Calculated properties

tetragonal MnScAsO (P4/nmm, no. 129)
functional: DFT (PBEsol)
volume per atom: 13.7 Å^3/atom

hexagonal GaCuMn (P6_3/mmc, no. 194), +1.6% biaxial strain in the (11-20) plane
functional: SevenNet-l3i5 (machine-learned potential)
volume per atom: 14.0 Å^3/atom

tetragonal SnAu2 (P4/nmm, no. 129)
functional: MACE-MPA-0 (machine-learned potential)
volume per atom: 21.2 Å^3/atom

tetragonal WVTi (P4/nmm, no. 129)
functional: MACE-MPA-0 (machine-learned potential)
volume per atom: 15.6 Å^3/atom